Simulation summary

| crystal | space group | system | theory | remark | defect formation energy [eV] |
|---|---|---|---|---|---|
| In₄Ga₂AsSb₅ | No. 156 | point defect V_In (q = 0) (site 3 of 4), 36-atom cell, μi = μi(pure element) | DFT-PBEsol | doubtful | 1.56 |